We ran r²SCAN+rVV10 on the reaction Ta-O + HCl → Ta-Cl + H-O of one molecule with one Ta-O bond in a-Ta₂O₅ (before reaction, molecule adjacent to a single bond of length 1.89 Å selected for low TS energy, target Ta bound to 5 O, departing O bound to 2 Ta with a bond angle of 160°) (remark: a learned potential made the glass) and found that its Ta(attacked)–O(leaving) distance is 1.90 Å, its distance between the attacked Ta and the Cl of the molecule is 3.01 Å, its distance between the attacking molecule's chlorine and the transferring hydrogen is 1.32 Å and its distance between the leaving O and the transferred H is 2.30 Å.